First-principles data

We ran r2SCAN + defect scattering theory on O at a vacancy of Au near Au on Al's site in AuAl (P21/m, monoclinic) (replacing one 2e Al atom whose nearest neighbor is Au at 2.59 Å, cell with β = 92°) (remark: not checked against measurements) and found that its Tr(Δρ0)/(3c) (c → 0) is 25.5 μΩ cm per at.%, its residual resistivity increase per at.% of defects along [100], dilute limit is 38.1 μΩ cm per at.%, its specific residual resistivity along the b axis (dilute limit) is 22.5 μΩ cm per at.% and its dilute-limit defect resistivity per at.% for current along c is 15.8 μΩ cm per at.%.

We ran LAK + defect scattering theory on a carbon–vacancy defect pair (C_{i}–Vac_{Cu}) in Cu3Al (Pmmn, orthorhombic) (vacancy on the 4e Cu site, with the a axis shorter than b) (remark: not checked against measurements) and found that its Tr(Δρ0)/(3c) (c → 0) is 13.0 μΩ cm per at.%.

When a nitrogen–vacancy defect pair (N_{i}–Vac_{Al}) in Al3Lu (Pm-3m, cubic) is calculated with r2SCAN + defect scattering theory (remark: not checked against measurements), the residual resistivity per atomic percent in the dilute limit is 19.8 μΩ cm per at.%.

We ran LAK + defect scattering theory on a carbon–vacancy defect pair (C_{i}–Vac_{Al}) in Al3Zr (I4/mmm, tetragonal) (vacancy on the 4e Al site, in a hole beside the vacant site, D023 structure) (remark: not checked against measurements) and found that its Tr(Δρ0)/(3c) (c → 0) is 24.7 μΩ cm per at.%.

We ran RPBE + defect scattering theory on a nitrogen–vacancy defect pair (N_{i}–Vac_{Re}) in Al6Re (Cmcm, orthorhombic) (remark: not checked against measurements; only the initial slope, as a whole at.% may add far less; another form has nearly the same energy) and found that its Tr(Δρ0)/(3c) (c → 0) is 151 μΩ cm per at.%.